[r2SCAN meta-GGA] Zr6CoRh5 intermetallic (Immm): magnetic moment per atom = 0.00 Bohr magnetons per atom
[r2SCAN meta-GGA] Ba12Ag6Zn intermetallic (Im-3): magnetic moment per atom = 0.12 Bohr magnetons per atom
[r2SCAN meta-GGA] EuHf(AsO4)2 (C2): magnetic moment per atom = 0.00 Bohr magnetons per atom
[r2SCAN meta-GGA] manganese sulfide (Mn2S3) (C2/m): magnetic moment per atom = 1.60 Bohr magnetons per atom
[r2SCAN meta-GGA] rhodium zinc germanide (RhZnGe) (I4/mmm): magnetic moment per atom = 0.00 Bohr magnetons per atom
[r2SCAN meta-GGA] Gd2Ni2Sn intermetallic (Cmmm): magnetic moment per atom = 0.00 Bohr magnetons per atom
[r2SCAN meta-GGA] titanium iron silicide (Ti2Fe3Si4) (Cmce): magnetic moment per atom = 0.43 Bohr magnetons per atom
[r2SCAN meta-GGA] BaOs(PO4)2 (C2/m): magnetic moment per atom = 0.00 Bohr magnetons per atom
[r2SCAN meta-GGA] Ba3Ga2Al2 intermetallic (Immm): magnetic moment per atom = 0.03 Bohr magnetons per atom
[r2SCAN meta-GGA] ZrVRu2 intermetallic (Fm-3m): magnetic moment per atom = 0.00 Bohr magnetons per atom
[r2SCAN meta-GGA] Fe3Pd4Cu intermetallic (P4/mmm): magnetic moment per atom = 1.35 Bohr magnetons per atom
[r2SCAN meta-GGA] Ba2Mg4Zn3In (P-4m2): magnetic moment per atom = 0.06 Bohr magnetons per atom
[r2SCAN meta-GGA] magnesium plutonium nitride (Mg3PuN4) (P2/c): magnetic moment per atom = 0.00 Bohr magnetons per atom
[r2SCAN meta-GGA] silver osmium fluoride (AgOsF6) (R-3): magnetic moment per atom = 0.00 Bohr magnetons per atom
[r2SCAN meta-GGA] calcium thorium uranium nitride (Ca4Th3UN8) (R-3m): magnetic moment per atom = 0.10 Bohr magnetons per atom
[r²SCAN+U] RaCr2(P2O7)2 (P-1): magnetic moment per atom = 0.00 Bohr magnetons per atom
[r2SCAN meta-GGA] gadolinium nickel phosphide (GdNi4P2) (P4_2/mnm): magnetic moment per atom = 0.00 Bohr magnetons per atom
[r2SCAN meta-GGA] europium chromium oxide (Eu3CrO6) (Cmc2_1): magnetic moment per atom = 2.10 Bohr magnetons per atom
[r2SCAN meta-GGA] CoPt6In (P4/mmm): magnetic moment per atom = 0.45 Bohr magnetons per atom
[r²SCAN+U] Tutton's salt Rb2Cr(SO4)2·6H2O: magnetic moment per atom = 0.13 Bohr magnetons per atom
[r²SCAN+U] barium manganese iron fluoride (BaMnFeF7) (Cc): magnetic moment per atom = 0.00 Bohr magnetons per atom
[r²SCAN+rVV10] EuAg2SiSe4 (I222): magnetic moment per atom = 0.00 Bohr magnetons per atom
[r2SCAN meta-GGA] chromium cobalt nitride (Cr3Co2N) (P4_132): magnetic moment per atom = 0.85 Bohr magnetons per atom
[r²SCAN+U] Sr2Cu3O4Cl2 (I4/mmm): magnetic moment per atom = 0.09 Bohr magnetons per atom